Computed values

r²SCAN gives Sc7BCl12 (space group R3) a NN Sc–B separation of 2.32 Å and a NN Sc–Cl separation of 2.52 Å.